Simulation summary

rMS-RPBEl gives Nb substituting for Ti (site 1 of 2) in D024 TiPd3 (P63/mmc) (1 in 12) a mean density of states in a window of roughly ±0.4 eV centred on E_F of 0.446 states/eV per atom.
DFT-LDA predicts that cadmium diarsenide (Pna2_1, No. 33) (remark: doubtful: it includes the strain energy of another functional's geometry) has an E_f of 0.0 eV/atom. Measurements on CdAs2 (tetragonal, I4122) find a formation enthalpy of -17.5 kJ/mol, or -0.0605 eV/atom (298 K).
DFT (PBEsol) predicts that a (101) film of MgTi2Ir2 (about 11 Å thick (on the ordered crystal's own axes), with Ru for the outermost Ir) has a vacuum work function of 3.8 eV.
hybrid DFT (HSE06) gives MgBa2F6 (I4/mmm, No. 139) an E_f of -3.9 eV/atom.
hybrid DFT (HSE06) predicts that Mn substituting for Rh in NbRh (P4/mmm) (1 in 16) (remark: doubtful) has a cell spin magnetic moment of 3.015 Bohr magnetons.
DFT-LDA predicts that AgMgRbTe2 (I-4m2, No. 119) (remark: doubtful: it includes the strain energy of another functional's geometry) has an E_f of -0.7 eV/atom.
hybrid DFT (HSE06) predicts that a (10-10)-cut slab of AlPdGd (roughly 12 Å in thickness, outermost Gd sites occupied by Sc) has a mean density of states in a window of roughly ±0.2 eV centred on E_F of 0.507 states/eV per atom, an electron spin polarization in an energy window around E_F of 14.40 % and a largest local magnetic moment (spin contribution) of 7.144 Bohr magnetons.
PET-MAD-S 1.6 (machine-learned potential) predicts that an Al2Cu3(10-11) slab (R-3m, No. 166) (9.3 Å slab) has a surface energy γ of 1.4 J/m^2.
HSE06+D3(BJ) gives a chlorine-for-sulfur substitution (site 6 of 6) in ReMo3S6Te2 (P1, No. 1) (1 of 12 replaced) (remark: doubtful: a missing or small moment may come from starting with too little spin, or none) a mean density of states in a window of roughly ±0.4 eV centred on E_F of 0.166 states/eV per atom.
PET-MAD-S 1.6 (machine-learned potential) gives AlGa2YN4 (Pmm2, No. 25) a bulk modulus B_0 of 165 GPa.
DFT (r2SCAN) predicts that Cu2Ag3Co3 (R3m, No. 160) has a lattice parameter a of 2.675 Å and a unit cell dimension c of 52.56 Å.
vdW-DF2 gives a ZnCuY(10-10) slab (P-62m, No. 189) (6.1 Å slab) a mean density of states in a window of roughly ±0.2 eV centred on E_F of 1.022 states/eV per atom.
optB88-vdW gives a platinum-for-copper substitution in wurtz-stannite Cu2MgSiS4 (6.25% Pt substitution) a cell spin magnetic moment of 0.997 Bohr magnetons and a largest local magnetic moment (spin contribution) of 0.362 Bohr magnetons.
DFT (r2SCAN) predicts that Pd substituting for Co (next to 8 Co and 4 Fe) in FeCo2Ni2 (I4mm) (1 in 18) has a ΔE_sub of 0.3 eV.
r2SCAN+SOC gives a neutral hydrogen interstitial in Pt2Ru (I4/mmm, No. 139) (simulation box of 27 atoms) a mean density of states in a window of roughly ±0.4 eV centred on E_F of 1.211 states/eV per atom.
DFT (r2SCAN) predicts that a hexagonal tantalum heminitride(11-20) slab (P-31m, No. 162) (7.9 Å slab) has a mean density of states in a window of roughly ±0.2 eV centred on E_F of 0.523 states/eV per atom.
HSE06+D3(BJ) gives a nanosheet of In4S3Se3 (Pm, No. 6) (1-layer slab) (remark: doubtful) an electron affinity (EA) of 4.2 eV.
vdW-DF-cx predicts that Na3Sr3La3O2F16 (P1) (middle pair) has a cell spin magnetic moment of 2 Bohr magnetons and a largest local magnetic moment (spin contribution) of 0.863 Bohr magnetons.
hybrid DFT (HSE06) gives a strontium-for-potassium substitution (9-fold site) in K2HZnSbS4 (P-1, No. 2) (1 of 8 replaced) (remark: doubtful: a missing or small moment may come from starting with too little spin, or none) a ΔE_sub of 0.0 eV.
r2SCAN+rVV10 gives a strontium-for-lanthanum substitution in SnLa2I2 (R-3m, No. 166) (1 of 14 replaced) a ΔE_sub of 0.6 eV.
PET-OMat-S (machine-learned potential) predicts that SnInAgZr (Pmmm, No. 47) has a mean atomic volume of 21 Å³/atom.
N12 predicts that an indium-for-cadmium substitution (site 4 of 7) in Cd7S6Se (P1, No. 1) (1 of 14 replaced) has a theoretical largest E_g near the Fermi energy of 0.951 eV and a theoretical gap between the highest occupied and lowest unoccupied levels of 0.000 eV.
PBEsol+DMFT gives a ruthenium-for-antimony substitution in Sb2Se2Te (R-3m, No. 166) (1 of 14 replaced) a largest persistent d-electron local moment in the paramagnet of 0.220 Bohr magnetons and a highest instantaneous on-site magnetic moment of the d electrons of 1.326 Bohr magnetons.
DFT (PBEsol) gives an antimony-for-nickel substitution in H2NiC2N4 (Pnnm, No. 58) (1 of 4 replaced) a theoretical gap between the highest occupied and lowest unoccupied levels of 0.000 eV.
r2SCAN+rVV10 gives Ga2MnS2Se2 (P1, No. 1) a largest local magnetic moment (spin contribution) of 4.361 Bohr magnetons.
DFT (PBEsol) predicts that a neutral C interstitial in Pd8Si2P (P-1) (33-atom cell, from the pure elements) has a defect formation enthalpy ΔH_f of 2.7 eV.
DFT (PBEsol) gives a Ni7Ir3(110) slab (C2/m, No. 12) (10.4 Å slab) a theoretical E_gap of 0.0 eV.
hybrid DFT (HSE06) gives Si substituting for P in RbKAuP (Ama2) (1 in 8) (remark: doubtful: it includes the strain energy of another functional's geometry) a ΔE_sub of 1.7 eV.
hybrid DFT (HSE06) predicts that a neutral oxygen-site vacancy (next to 3 Mn and 1 Ni) in nickel manganite (Imma, No. 74) (28-atom supercell, referenced to the pure elements) (remark: doubtful: it includes the strain energy of another functional's geometry) has a defect formation enthalpy ΔH_f of 2.7 eV.
DFT (r2SCAN) gives a Heusler GaRu2Mn(110) slab (8.4 Å slab) (remark: not the ground state; doubtful) a surface energy γ of 2.3 J/m^2.
PET-OMat-S (machine-learned potential) predicts that the (101) surface of YbPb (P4/mmm) (5.5 Å film) (remark: doubtful) has a surface energy γ of 0.6 J/m^2.
r2SCAN+SOC gives Zn2CuIrBa4 (P-6m2, No. 187) a mean density of states in a window of roughly ±0.4 eV centred on E_F of 0.763 states/eV per atom.